First-principles data

1. Sc6LiCd2Ga3 in Immm: vdW-DF2 (remark: doubtful: it includes the strain energy of another functional's geometry) ΔE_mix vs. Fm-3m Sc2CdGa and Fm-3m Sc2LiGa -8.196 meV/atom